Simulation summary

| formula | symmetry | system | theory | remark | electron affinity [eV] |
|---|---|---|---|---|---|
| KCdBiCl6 (11-20) | P312 | 10.4-Å-thick slab | HSE12s | - | 3.63 |
| TiCl2 | R3m | sheet, 3-layer-thick film | r2SCAN+D3(BJ) | - | 3.44 |
| Ca2ZnO3 | Cmc21 | (100) surface, 11.2 Å film | r2SCAN+D3(BJ) | - | 1.02 |
| Bi3SbSe6 (010) | P21/m | 6.1-Å-thick slab | HSE12s | doubtful: the cells may differ in a second way, such as a distortion that only some of them made, so their differences needn't come from the stated change | 4.01 |
| SnGeS2Se2 | Cm | sheet, 4 layers | r2SCAN+D3(BJ) | doubtful | 5.39 |
| Y2Zr2O7 (010) | C2/m | 9.4-Å-thick slab | LDA | - | 2.50 |
| SrLaAgSe3 | P21/m | (100) surface, 15.3 Å film | r2SCAN | - | 3.68 |
| LaBiO2Se | P21/m | (010) surface, 8.1 Å film | HSE06 | - | 1.70 |
| KNaTl2O2 (010) | Cm | 3.5-Å-thick slab | HISS | - | 1.26 |
| Sr2ZnNBi | P21/m | (010) surface, 6.3 Å film | HISS | doubtful | 2.70 |
| Ga2TeS | P-3m1 | sheet, 4 layers | rev-vdW-DF2 | - | 4.94 |
| HfSn2PtSe8 | - | sheet | PBEsol | - | 4.86 |
| Pb2SSe (101) | I41/amd | 10.7-Å-thick slab | r2SCAN | - | 3.28 |
| CaZn2Bi2 (10-11) | P-3m1 | 10.4-Å-thick slab | PBEsol | - | 3.86 |
| SnGeSe4 | - | sheet | HSE06 | - | 5.37 |
| KF | Pm-3m | (110) surface, 6.7 Å film | HLE17 | - | 0.95 |